Computed values

bare AlN(101̄0) surface, C atom (in C6H18N3Ti; bonded to 3 H and N; C-N 1.47 Å; one of 5 alike) of the adsorbed product of the step Ti(NMe2)4 → Ti(NMe2)3* + NMe2*, coverage = 1.08/nm2 by r2SCAN ΔSCF on r2SCAN+rVV10 geometries (remark: its lab check passed, but had no case like this; the product may have lower forms) → C 1s binding energy (referenced to the vacuum level of the adsorbate-free surface, calibrated to one measured line) 290.84 eV
a-SiO₂ with OH coverage of 4.1 nm⁻², C atom (in a molecule with no bond to the surface; bonded to O and 3 C) of intact adsorbed tBuOH, coverage = 0.69/nm2 by PBEsol ΔSCF on r2SCAN+rVV10 geometries (remark: its lab check passed, but had no case like this; one small patch, and a learned potential made the glass; the surface is metastable, as it has a lower form) → C 1s binding energy (referenced to the vacuum level of the adsorbate-free surface, calibrated to one measured line) 292.37 eV
Ru(0001)-(2×2) with 0.25 ML of O in hcp sites, C atom (in C13H17HfO; bonded to 3 H and O) of reacted Hf(MeCp)2Me(OMe) (split into C13H17HfO (on O) and CH3 (on Ru)), coverage = 0.57/nm2 by RPBE ΔSCF on r2SCAN+rVV10 geometries (remark: its lab check passed, but had no case like this; other products may be lower) → E_B(C 1s) (E_F = 0, calibrated to one experimental line) 285.98 eV
aminated (001)-oriented monoclinic HfO₂ with surface densities of 3.8 nm⁻² for bridging NH₂ and 3.8 nm⁻² for bridging OH, C atom (bonded to 2 H, O and C) of intact adsorbed EtOH, coverage = 0.95/nm2 by r2SCAN ΔSCF on r2SCAN+rVV10 geometries (remark: its lab check passed, but had no case like this; the surface is metastable, as it has a lower form) → C 1s binding energy (referenced to the vacuum level of the adsorbate-free surface, calibrated to one measured line) 291.78 eV
Ge(100)-(2×1) slab with one OH at the same end of every dimer in a row and one H at the opposite end, C atom (in C2H6Al; bonded to 3 H and Al; one of 2 alike) of the adsorbed product of the step O-H* + AlMe3 → O-AlMe2* + CH4, coverage = 0.78/nm2 by HSE06 ΔSCF on r2SCAN+rVV10 geometries (remark: its lab check passed, but had no case like this; the product may have lower forms) → C 1s binding energy (referenced to the vacuum level of the adsorbate-free surface, calibrated to one measured line) 287.76 eV
hydroxylated α-Al₂O₃(11̄02) substrate with 4.1 × 10¹⁴ terminal and 4.1 × 10¹⁴ bridging OH groups per cm², C atom (in C3H9Si; bonded to 3 H and Si; one of 3 alike) of reacted SiMe3Cl (split into C3H9Si (on O) and Cl (on Al)), coverage = 0.82/nm2 by HSE06 ΔSCF on r2SCAN+rVV10 geometries (remark: its lab check passed, but had no case like this; other products may be lower) → C 1s binding energy (referenced to the vacuum level of the adsorbate-free surface, calibrated to one measured line) 289.50 eV
(0001) face of hexagonal-phase La₂O₃ after hydroxylation, with OH at an areal density of 10.0 nm⁻², C atom (bonded to O and 2 C, and to O of the surface) of intact adsorbed hexafluoroacetylacetone (enol), coverage = 0.83/nm2 by HSE06 ΔSCF on r2SCAN+rVV10 geometries (remark: its lab check passed, but had no case like this; one of several forms of this termination; the surface is metastable, as it has a lower form; a bond of the surface opens; a little less sure, as it converged slowly) → C 1s binding energy (referenced to the vacuum level of the adsorbate-free surface, calibrated to one measured line) 292.18 eV